- GeSSe [P2/m], sheet, 4 layers: PBE+D3(BJ) mean distance to the closest neighbouring atom 2.472 angstrom, z_max − z_min of the atomic positions 20.86 angstrom, avg. interlayer spacing 5.926 angstrom